## ZrHfO4 in Pc, -1.6% (001) biaxial strain
SCAN results
directional harmonic mean hole mass ⟨1/mh*⟩⁻¹: 2.123 m0